- 3R-AgInO2, T = 300 K: DFT (r2SCAN) cubic forces at classical thermal displacements percent of harmonic 20, four phonon percent of heat carrying phonons scattering 18, tunnelling percent of conductivity 1
- tetragonal AgGaS2, Ga 2p3/2: hybrid DFT (HSE06) binding energy from the valence band top 1113.78 eV